{"compound": "(001) CdHgTe2 surface", "space_group": "Pnma, no. 62", "system": "6.0-Å-thick slab", "method": "HSE12s", "ionization potential [eV]": 5.0}
{"compound": "CaZrP2", "system": "film, in (11-20) orientation,, with a thickness of about 9 Å, orientation given in the ordered crystal's own axes", "method": "r²SCAN", "ionization potential [eV]": 4.0}
{"compound": "BaNb2O6", "space_group": "Pbam", "system": "(100) surface, 12.1 Å film", "method": "HSE", "ionization potential [eV]": 6.8}
{"compound": "(11-20) In2Al2PAs3 surface", "space_group": "P3m1, no. 156", "system": "6.2-Å-thick slab", "method": "r²SCAN", "ionization potential [eV]": 5.6}
{"compound": "(101) BaAlGeF surface", "space_group": "P4/nmm, no. 129", "system": "7.7-Å-thick slab", "method": "HSE", "ionization potential [eV]": 2.3}
{"compound": "ScSCl", "space_group": "Pmmn, no. 59", "system": "two-dimensional (2D) nanosheet, 2L", "method": "TPSS", "ionization potential [eV]": 6.8}
{"compound": "KNa2P", "space_group": "Fm-3m", "system": "(110) surface, 7.6 Å film", "method": "GGA-PBEsol", "ionization potential [eV]": 3.1}
{"compound": "BiInSb2Te6", "space_group": "Pm, no. 6", "system": "two-dimensional (2D) nanosheet, 2L", "method": "r2SCAN+D3(BJ)", "remark": "doubtful", "ionization potential [eV]": 5.0}
{"compound": "(100) PbFCl-type NdSF surface", "system": "5.8-Å-thick slab", "method": "HSE12", "ionization potential [eV]": 6.0}
{"compound": "Hf2ZrS4Te2", "space_group": "C2/m", "system": "sheet, 1 layer", "method": "r2SCAN+D3(BJ)", "ionization potential [eV]": 5.2}
{"compound": "(010) VGaO3 surface", "space_group": "Cmcm, no. 63", "system": "12.1-Å-thick slab", "method": "HSE", "remark": "not the ground state", "ionization potential [eV]": 5.3}
{"compound": "lithium zinc phosphate (LiZnPO4)", "space_group": "I-4, no. 82", "system": "(100) surface plane, 4.7-Å-thick slab", "method": "GGA-PBEsol", "ionization potential [eV]": 7.6}
{"compound": "(100) Ge3Si2C surface", "space_group": "I-4m2, no. 119", "system": "slab thickness 5.5 Å, H-passivated", "method": "vdW-DF3-opt2", "ionization potential [eV]": 4.3}
{"compound": "AgMnBr3", "space_group": "C2/m", "system": "(010) surface, 12.2 Å film", "method": "r²SCAN", "ionization potential [eV]": 6.7}
{"compound": "CsFeGaF6", "space_group": "P312", "system": "(11-20) surface, 8.1 Å film", "method": "GGA-PBEsol", "ionization potential [eV]": 4.0}
{"compound": "SrPtPoO6", "space_group": "P312", "system": "(11-20) surface, 8.1 Å film", "method": "rMS-RPBEl", "ionization potential [eV]": 5.6}
{"compound": "(110) RbUAuSe3 surface", "space_group": "Cmcm, no. 63", "system": "7.9-Å-thick slab", "method": "r²SCAN", "ionization potential [eV]": 4.7}
{"compound": "(010) ScAgSnS3 surface", "space_group": "Cmcm, no. 63", "system": "13.7-Å-thick slab", "method": "HSE", "ionization potential [eV]": 5.5}
{"compound": "(001) NaSO2 surface", "space_group": "P2/c, no. 13", "system": "5.8-Å-thick slab", "method": "GGA-PBEsol", "ionization potential [eV]": 4.4}
{"compound": "arsenic trioxide (As2O3)", "system": "two-dimensional (2D) nanosheet", "method": "GGA-PBEsol", "ionization potential [eV]": 6.1}
{"compound": "(100) Mg2CdZnSe4 surface", "space_group": "I-42m, no. 121", "system": "5.9-Å-thick slab", "method": "GGA-PBEsol", "ionization potential [eV]": 5.8}
{"compound": "HfSTe", "space_group": "Pm, no. 6", "system": "two-dimensional (2D) nanosheet, 1 monolayer", "method": "HSE06+D3(BJ)", "remark": "doubtful: the cells may differ in a second way, such as a distortion that only some of them made, so their differences needn't come from the stated change", "ionization potential [eV]": 5.3}
{"compound": "(100) AgZn2BO4 surface", "space_group": "I-42m, no. 121", "system": "7.1-Å-thick slab", "method": "HLE17", "ionization potential [eV]": 7.8}
{"compound": "CaSb2O4", "space_group": "C2/m, no. 12", "system": "two-dimensional (2D) nanosheet, 1 monolayer", "method": "r2SCAN+D3(BJ)", "ionization potential [eV]": 5.3}
{"compound": "(001) KGaH2 surface", "space_group": "Cmcm, no. 63", "system": "13.5-Å-thick slab", "method": "LDA", "ionization potential [eV]": 2.6}
{"compound": "Rb2AgNbS4", "system": "film, in (010) orientation,, ~14 Å thick", "method": "vdW-DF-cx", "ionization potential [eV]": 4.6}
{"compound": "Li2O", "space_group": "P42/mnm", "system": "(001) surface, 9.2 Å film", "method": "GGA-PBEsol", "ionization potential [eV]": 4.9}
{"compound": "(11-20) NiCuF6 surface", "space_group": "R-3, no. 148", "system": "7.3-Å-thick slab", "method": "vdW-DF-cx", "remark": "doubtful", "ionization potential [eV]": 8.8}
{"compound": "In3GaSe4", "space_group": "Pm, no. 6", "system": "two-dimensional (2D) nanosheet, 2L", "method": "rev-vdW-DF2", "remark": "doubtful", "ionization potential [eV]": 5.9}
{"compound": "strontium orthovanadate (Sr3V2O8)", "space_group": "C2, no. 5", "system": "(100) surface plane, 13.1-Å-thick slab", "method": "BLYP", "ionization potential [eV]": 5.1}
{"compound": "(0001) AcAt3 surface", "space_group": "P63/m, no. 176", "system": "12.3-Å-thick slab", "method": "GGA-PBEsol", "ionization potential [eV]": 5.5}
{"compound": "(001) YCuS2 surface", "space_group": "P212121, no. 19", "system": "6.2-Å-thick slab", "method": "HISS", "ionization potential [eV]": 6.6}